Compound; Case; Theory; Remark; Result
substitutional Si on the C site near the interface of nitrided SiO₂ on 4H-SiC(11-20); 6.8 Å into the 4H-SiC from interface 2, at a site bonded to 4 Si; TASK; "one site in one model; the same calculation in HSE06 missed its lab check"; effective electron correlation energy, U_eff, of the defect in charge state +1 0.41 eV
a Si vacancy near the interface of SiO2 on relaxed Si0.5Ge0.5(001); 3.3 Å into the Si0.5Ge0.5 from interface 2, at a site bonded to 2 Ge + 2 Si; hybrid DFT (HSE06); "one site in one model; a nearby site is lower; a lower state of another sort isn't counted; includes a wider rearrangement of the stack; this method missed its lab check"; "effective electron correlation energy, U_eff, of the defect in charge state 0 0.61 eV; effective electron correlation energy, U_eff, of the defect in charge state -1 0.42 eV"
N on O's site near the interface of amorphous Al2O3 on amorphous InGa3Zn2O8; 1.8 Å into the amorphous Al2O3 from interface 1, at a site bonded to 2 Al + 1 Ga; DFT (r2SCAN); "one site in one model; the same calculation in HSE06 missed its lab check"; effective electron correlation energy, U_eff, of the defect in charge state 0 0.77 eV
interstitial O atom close to the interface of a-Al₂O₃ with bixbyite-type In₂O₃(001); 2.7 Å into the amorphous Al2O3 from interface 2, bonded to 1 Al + 1 In + 1 O at charge +2, bonded to 3 Al at charge -2; HISS; "one site in one model; the defect moves or rebonds away from this site; its depth differs with its charge; the same calculation in HSE06 missed its lab check"; effective electron correlation energy, U_eff, of the defect in charge state 0 2.00 eV
an O vacancy near the interface of amorphous Al2O3 on amorphous SiO2; 3.2 Å into the amorphous Al2O3 from interface 2, at a site bonded to 3 Al; DFT (r2SCAN); "one site in one model; not converged with the cell's size; an unsure charge correction; a lower structure may be missing; the same calculation in HSE06 missed its lab check"; effective electron correlation energy, U_eff, of the defect in charge state +1 -0.79 eV
a Ga vacancy near the interface of pseudomorphic Al0.25Ga0.75N on GaN(0001); 6.2 Å into the GaN from interface 1, the Ga face, (0001), of GaN against Al0.25Ga0.75N, at a site bonded to 4 N; DFT (r2SCAN); "one site in one model; the same calculation in HSE06 missed its lab check"; "effective electron correlation energy, U_eff, of the defect in charge state -1 0.39 eV; effective electron correlation energy, U_eff, of the defect in charge state -2 0.41 eV"
a Ga vacancy near the interface of SiO2 on the polar faces of GaN; 6.0 Å into the GaN from interface 1, the Ga face, (0001), of GaN against SiO2, at a site bonded to 4 N; HISS; "one site in one model; the defect moves or rebonds away from this site; not converged with the cell's size; an unsure charge correction; the same calculation in HSE06 missed its lab check"; "effective electron correlation energy, U_eff, of the defect in charge state +3 1.02 eV; effective electron correlation energy, U_eff, of the defect in charge state +2 -0.22 eV"
Ga on Al's site near the interface of Al2O3 on GaN(0001); 4.8 Å into the amorphous Al2O3 from interface 1, the Ga face, (0001), of GaN against Al2O3, at a site bonded to 4 O; hybrid DFT (HSE06); "one site in one model; this method missed its lab check"; effective electron correlation energy, U_eff, of the defect in charge state -1 -0.94 eV
interstitial H atom close to the interface of amorphous HfO₂ with single-layer WS₂; 0.4 Å into the monolayer WS2 from interface 2, bonded to 1 O at charge +1, bonded to 1 Hf at charge -1; HISS; "one site in one model; the same calculation in HSE06 missed its lab check"; effective electron correlation energy, U_eff, of the defect in charge state 0 -3.04 eV
germanium vacancy close to the Ge(001)/SiO₂ interface; 4.9 Å into the Ge from interface 1, at a site bonded to 4 Ge; HISS; "one site in one model; not converged with the cell's size; the same calculation in HSE06 missed its lab check"; "effective electron correlation energy, U_eff, of the defect in charge state 0 0.28 eV; effective electron correlation energy, U_eff, of the defect in charge state -1 0.45 eV; effective electron correlation energy, U_eff, of the defect in charge state -2 0.21 eV"
interstitial H near the interface of Al2O3 on Ge(001); 2.2 Å into the amorphous Al2O3 from interface 2, the lower (001) face of Ge against Al2O3, bonded to 1 O at charge +1, bonded to 1 O at charge -1; hybrid DFT (HSE06); "one site in one model; the H stays a proton, with its electrons on the stack's own atoms; this method missed its lab check"; effective electron correlation energy, U_eff, of the defect in charge state 0 -0.82 eV
silicon vacancy close to the Si(111)/SiO₂ interface; 8.0 Å into the Si from interface 1, at a site bonded to 4 Si; hybrid DFT (HSE06); "one site in one model; this method missed its lab check"; effective electron correlation energy, U_eff, of the defect in charge state +1 0.16 eV
O interstitial near the amorphous La₂O₃/amorphous SiO₂ interface; 2.7 Å into the amorphous La2O3 from interface 1, bonded to 2 La + 1 O at charge 0, bonded to 3 La + 1 Si at charge -2; HISS; "one site in one model; includes a wider rearrangement of the stack; the defect moves or rebonds away from this site; not converged with the cell's size; the same calculation in HSE06 missed its lab check"; effective electron correlation energy, U_eff, of the defect in charge state -1 -0.58 eV
a Si vacancy near the interface of SiO2 on relaxed Si0.75Ge0.25(001); 1.2 Å into the Si0.75Ge0.25 from interface 1, at a site bonded to 1 Ge + 1 O + 2 Si; DFT (r2SCAN); "one site in one model; includes a wider rearrangement of the stack; the carrier is trapped on other atoms nearby; its rebonding leaves an atom further out short of a bond; not converged with the cell's size; the same calculation in HSE06 missed its lab check"; effective electron correlation energy, U_eff, of the defect in charge state 0 0.76 eV
N substituting for O near the a-Al₂O₃/a-InGaZnO₄ interface; 1.4 Å into the amorphous Al2O3 from interface 2, at a site bonded to 3 Al; TASK; "one site in one model; the same calculation in HSE06 missed its lab check"; effective electron correlation energy, U_eff, of the defect in charge state 0 1.72 eV
an Al vacancy near the interface of SiO2 on the polar faces of Al0.25Ga0.75N; 0.6 Å into the Al0.25Ga0.75N from interface 1, the metal face, (0001), of Al0.25Ga0.75N against SiO2, at a site bonded to 3 N + 1 O; HISS; "one site in one model; includes a wider rearrangement of the stack; the defect moves or rebonds away from this site; not converged with the cell's size; the same calculation in HSE06 missed its lab check"; effective electron correlation energy, U_eff, of the defect in charge state +2 0.62 eV
Zn substituting for Hf near the a-HfO₂/a-In₃GaZn₂O₈ interface; 1.7 Å into the amorphous HfO2 from interface 2, at a site bonded to 6 O; hybrid DFT (HSE06); "one site in one model; involves a charge at which the stack's own anions bond to each other; this method missed its lab check"; effective electron correlation energy, U_eff, of the defect in charge state 0 1.14 eV
interstitial H near the interface of pseudomorphic Ge on Si(001); 0.0 Å into the Si from interface 1, bonded to 1 Ge + 1 Si at charge +1, bonded to 1 Si at charge -1; hybrid DFT (HSE06); "one site in one model; this method missed its lab check"; effective electron correlation energy, U_eff, of the defect in charge state 0 -0.46 eV
V_Si near the interface of Al₂O₃ on the 4H polytype of SiC, (0001) face; 3.3 Å into the 4H-SiC from interface 1, the Si face, (0001), of 4H-SiC against Al2O3, at a site bonded to 4 C; hybrid DFT (HSE06); "one site in one model; the defect moves or rebonds away from this site; this method missed its lab check"; "effective electron correlation energy, U_eff, of the defect in charge state +1 0.72 eV; effective electron correlation energy, U_eff, of the defect in charge state 0 -0.01 eV; effective electron correlation energy, U_eff, of the defect in charge state -1 0.13 eV"
interstitial H near the interface of amorphous Al2O3 on SnO(001); 0.0 Å into the SnO from interface 1, bonded to 1 O at charge +1, bonded to 1 Sn at charge -1; TASK; "one site in one model; includes a wider rearrangement of the stack; the H stays a proton, with its electrons on the stack's own atoms; its depth differs with its charge; the same calculation in HSE06 missed its lab check"; effective electron correlation energy, U_eff, of the defect in charge state 0 -1.73 eV
near-interface V_Mo in a-SiO₂/1L MoS₂; 3.1 Å into the monolayer MoS2 from interface 2, at a site bonded to 6 S; r2SCAN+rVV10; "one site in one model; includes a wider rearrangement of the stack; the carrier is trapped on other atoms nearby; not converged with the cell's size; the same calculation in HSE06 missed its lab check"; "effective electron correlation energy, U_eff, of the defect in charge state +1 0.77 eV; effective electron correlation energy, U_eff, of the defect in charge state 0 0.63 eV; effective electron correlation energy, U_eff, of the defect in charge state -1 0.54 eV"
germanium vacancy close to the Ge(001)/GeO₂ interface; 2.1 Å into the Ge from interface 1, at a site bonded to 4 Ge; hybrid DFT (HSE06); "one site in one model; the defect moves or rebonds away from this site; includes a wider rearrangement of the stack; not converged with the cell's size; this method missed its lab check"; "effective electron correlation energy, U_eff, of the defect in charge state -1 0.19 eV; effective electron correlation energy, U_eff, of the defect in charge state -2 1.15 eV"
vacant P site near the interface of pseudomorphic In₀.₅Ga₀.₅P on GaAs(001); 3.5 Å into the In0.5Ga0.5P from interface 1, at a site bonded to 2 Ga + 2 In; TASK; "one site in one model; includes a wider rearrangement of the stack; not converged with the cell's size; the same calculation in HSE06 missed its lab check"; effective electron correlation energy, U_eff, of the defect in charge state -2 0.00 eV
O vacancy in the interfacial region of orthorhombic HfO₂(100) on amorphous SiO₂; 4.4 Å into the amorphous SiO2 from interface 1, at a site bonded to 2 Si; hybrid DFT (HSE06); "one site in one model; not converged with the cell's size; this method missed its lab check"; effective electron correlation energy, U_eff, of the defect in charge state +1 -0.07 eV
near-interface Ge vacancy, HfO₂/SiO₂ on (001) Si₀.₇₅Ge₀.₂₅ strained to the Si lattice; 7.3 Å into the Si0.75Ge0.25 from interface 4, the lower (001) face of Si0.75Ge0.25 against SiO2, at a site bonded to 1 Ge + 3 Si; TASK; "one site in one model; a nearby site is lower; a lower state of another sort isn't counted; the defect moves or rebonds away from this site; not converged with the cell's size; the same calculation in HSE06 missed its lab check"; "effective electron correlation energy, U_eff, of the defect in charge state +1 0.32 eV; effective electron correlation energy, U_eff, of the defect in charge state 0 0.42 eV"
interstitial O in amorphous In2O3; at a site where it rests at charge 0 as a peroxide ion, with O bonded to In at 2.17 Å, In at 2.46 Å, In at 2.46 Å, and O bonded to In at 2.12 Å, In at 2.22 Å; hybrid DFT (HSE06); "a learned potential made the glass; not checked against measurements, and a related check on crystals missed; a single hole may be bound too weakly; one site in one model; may include the glass's own relaxation; includes a lasting rearrangement of the glass"; U_eff -0.56 eV
P vacancy near the interface between Al₂O₃ and In-terminated InP(001); 4.9 Å into the InP from interface 2, the lower cation-terminated (001) face of InP against Al2O3, at a site bonded to 4 In; TASK; "one site in one model; the same calculation in HSE06 missed its lab check"; "effective electron correlation energy, U_eff, of the defect in charge state +2 -0.41 eV; effective electron correlation energy, U_eff, of the defect in charge state +1 1.18 eV; effective electron correlation energy, U_eff, of the defect in charge state 0 -0.25 eV"
O interstitial near the amorphous Hf₀.₅Zr₀.₅O₂/amorphous SiO₂ interface; 1.2 Å into the amorphous Hf0.5Zr0.5O2 from interface 1, bonded to 3 Zr at charge +1, bonded to 3 Zr at charge -2; TASK; "one site in one model; includes a wider rearrangement of the stack; the defect moves or rebonds away from this site; not converged with the cell's size; the same calculation in HSE06 missed its lab check"; "effective electron correlation energy, U_eff, of the defect in charge state 0 1.79 eV; effective electron correlation energy, U_eff, of the defect in charge state -1 -0.44 eV"
a Si vacancy near the interface of Si3N4 on Si(001); 9.3 Å into the Si from interface 1, at a site bonded to 4 Si; DFT (r2SCAN); "one site in one model; a nearby site is lower; a lower state of another sort isn't counted; the same calculation in HSE06 missed its lab check"; effective electron correlation energy, U_eff, of the defect in charge state +1 0.33 eV
oxygen vacancy (V_O) in the vicinity of the β-Ga₂O₃(-201)/amorphous SiO₂ interface; 3.8 Å into the β-Ga2O3 from interface 2, at a site bonded to 3 Ga; TASK; "one site in one model; the same calculation in HSE06 missed its lab check"; effective electron correlation energy, U_eff, of the defect in charge state +1 -0.77 eV